{"formula": "orthorhombic In₅P₄Sb", "sg": "Imm2, #44", "case": "(100)-plane biaxial strain: -1.2%", "xc": "MACE-MPA-0 (machine-learned potential)", "volume [A^3/atom]": 27.9}
{"formula": "rhombohedral Pd₂LaSb", "sg": "R3̄m, #166", "xc": "revTPSS", "volume [A^3/atom]": 21.8}